[PBEsol] H/Si(001)-(2×1) (fully covered apart from the reacting sites), band of the Ge-N stretch of NH2 bonded to Ge (mixed with the wag of NH2 bonded to Ge; the higher in wavenumber of 2 such; one mode per cell) at the reacting site after the step NH3(g) → NH2* + H* (at the two atoms of one dimer (bare Ge and bare Ge)), A_cell = 2.4 nm² (remark: the product may have lower forms): vibrational frequency in the harmonic approximation = 655 1/cm
[B2GP-PLYP-D3(BJ)//ωB97X-D3(BJ)] gas-phase dissociative electron attachment e⁻ + RhMe(CO)2 → Rh(CO)2 + CH3⁻ (remark: not checked against measurements): Eth (thermochemical, 0 K) = 2.33 eV
[r2SCAN+rVV10] wurtzite Al0.67Sc0.33N with Ca on 2.08% of the cation sites and O on 2.08% of the anion sites, stress-free, one quasi-random Al31Sc16CaN47O cell, single domain: clamped-ion contribution to the piezoelectric constant e33 = -0.48 C/m2, ion-relaxation contribution to e33 = 3.18 C/m2, clamped-ion elastic stiffness constant c33 = 356 GPa
[scalar-relativistic r2SCAN] single gas-phase pair of neutral Li atoms, lowest electronic state found, unrestricted calculation: net number of unpaired electrons at 0.05 Å = 2, net number of unpaired electrons at 0.07 Å = 2, net number of unpaired electrons at 0.1 Å = 2, net number of unpaired electrons at 0.125 Å = 0.00, net number of unpaired electrons at 0.15 Å = 0.00, net number of unpaired electrons at 0.2 Å = 0.00
[harmonic transition-state theory on rev-vdW-DF2] surface step Ta(CH3)Br4* + H* ⟶ TaBr4* + CH4* on Al3Ta(110) terminated by Al (remark: this method missed its lab check on barriers; a lower minimum lies just before the saddle): base-10 logarithm of the per-site forward rate constant in s⁻¹ at 200 °C and unit coverages = 7.5, base-10 logarithm of the per-site forward rate constant in s⁻¹ at 300 °C and unit coverages = 8.4, base-10 logarithm of the per-site forward rate constant in s⁻¹ at 400 °C and unit coverages = 9.1
[r2SCAN] B-Ta2O5 (C2/c), interstitial Pt (remark: the spin is unsure; a lower state may be missing): on-site magnetic moment of Pt in the +5 charge state, integrated over the PAW sphere = 0.31 μB
[rev-vdW-DF2 with spin-orbit coupling] a bilayer of α-In2Se3-type In2S3 (fourfold side up) on α-In2Se3-type In2S3 (fourfold side down) in AbBcA BaCcB stacking, sites lettered from the bottom, anions in capitals (remark: not checked against measurements; a layer's own planes slip at some shifts, so it may keep its form only by symmetry): VBM relative to the vacuum level above (at 0.41 of the way from Γ to K) = -5.632 eV, projected weight of the highest-energy valence band state on layer 1 from the bottom = 51 %, projected weight of the highest-energy valence band state on layer 2 from the bottom = 49 %, energy of the conduction band bottom at the zone centre with the top-side vacuum level set to zero = -4.745 eV, layer-resolved CBM weight (layer 1, numbered bottom to top) = 50 %, layer-resolved CBM weight (layer 2, numbered bottom to top) = 50 %
[HSE06] cubic GaAs, interstitial Fe (remark: a lower state may be missing; spin-orbit coupling matters here, and is left out; less sure for a partly filled d or f shell; a charge may not be stable; this method missed its lab check): (2+/+) level relative to the valence band maximum = 0.17 eV, (2+/+) level's depth below the conduction band minimum = 1.19 eV
[PBEsol] perovskite cell of 8 SrTiO3 units with co-substitution of 1 Ti by Mg and 2 Sr by La, most favorable arrangement found, cell and ions relaxed, space group P1, pseudo-cubic axes with a ≤ b ≤ c, monodomain fixed-strain response at 0 K (remark: the same calculation in r2SCAN+rVV10 missed its lab check; functionals disagree on how polar it is; the cell is polar, so this may be a frozen ferroelectric's response; omits the quantum motion that keeps real SrTiO3 non-polar): directionally averaged static relative permittivity εr = 136, a-axis static dielectric constant = 124, static κ along the b axis = 171, static relative permittivity along the c axis = 112
[HSE06 on r2SCAN geometries] a-InGaZnO (In:Ga:Zn = 4:1:1), O atom (bonded to 3 In and 1 Ga; 3.18 Å from the defect) at an O vacancy holding two H (charge 0; as two H on metals; the missing O was bonded to 3 In and 1 Zn; nearest metals In at 2.1 Å, In at 2.1 Å, In at 2.1 Å, In at 3.3 Å and In at 3.8 Å) (remark: such values missed their lab check; a learned potential made the glass; includes a lasting rearrangement of the glass): C_Q (e²qQ/h) of ¹⁷O = -1.83 MHz
[PBE0-D3(BJ)//ωB97X-D3(BJ)] the gas-phase dissociative electron attachment e⁻ + Si2H4 → SiH2⁻ + SiH2, parent molecule: disilene (remark: not checked against measurements): Eth (thermochemical, 0 K) = 1.58 eV
[ωB97M-V/SMD//B3LYP-D4] H2O2-mediated oxidation of the SiGe model compound Si(GeH3)(OH)2–H at the Si–H bond in water, with 3 extra water molecules treated explicitly, 1 mol L⁻¹ etchant, oxidation via a multistep mechanism (remark: this method missed its lab check): electronic energy of the reactant complex relative to the isolated reactants = -38.5 kJ mol⁻¹, electronic energy ΔE of transition state 1 (hydrogen transfer and Si–O bond formation) referenced to the free reactants = 17.5 kJ mol⁻¹, E_elec rel. to isolated reactants (INT, adduct) = 13.8 kJ mol⁻¹, electronic energy of the second transition state relative to the separated reactants (H-O forms, Si-H breaks, O-O breaks and H transfer) = 65.7 kJ/mol, product complex (PC) electronic energy relative to infinitely separated reactants = -497.8 kJ mol⁻¹
[r2SCAN+rVV10//rev-vdW-DF2] reaction 1/2 [RuF5]2(g) + 5 Al(CH3)3(g) → Ru(s) + 5 Al(CH3)2F(g) + 5 CH3(g) (remark: this method missed its lab check, putting depositions too far uphill): electronic contribution to the reaction energy = -2.09 eV, Gibbs free energy of reaction at 200 °C and 1 bar partial pressure of each gas = -5.72 eV, Gibbs free energy of reaction at 300 °C and 1 bar partial pressure of each gas = -6.38 eV, Gibbs free energy of reaction at 400 °C and 1 bar partial pressure of each gas = -7.04 eV
[ωB97M-V//ωB97X-D3(BJ)] gaseous YCl2I, name: dichloroiodoyttrium: energy change of the cation on relaxation from the neutral geometry = -0.53 eV, negative-ion energy change on relaxing from the neutral's geometry = -0.15 eV
[RPBE ΔSCF on r2SCAN+rVV10 geometries] Rh(111) (clean surface), Cl atom (bonded to 3 Rh of the surface) of reacted SiMe3Cl (split into C2H6Si (on Rh), CH3 (on Rh) and Cl (on Rh)), surface coverage 1.01 nm⁻² (remark: not checked against measurements; other products may be lower): core-level Cl 2p3/2 binding-energy shift (relative to Cl bonded to Si in gaseous SiMe3Cl, after adding the adsorbate-free surface's work function) = -1.66 eV
[ωB97M-V/C-PCM//B3LYP-D4] aqueous Si-O scission with HF as the etching species (Si(OSiH3)F2-OSiH3 cluster for SiO2), 1 further explicit water, etchant at 1 mol/L, associative path (remark: this method missed its lab check): activation free energy at 25 °C (largest rise from the reactants or any earlier minimum) = 63.9 kJ mol⁻¹, decadic logarithm of the Eyring–Polanyi rate per bond in s⁻¹ at 25 °C with etchant at 1 mol dm⁻³ = 1.6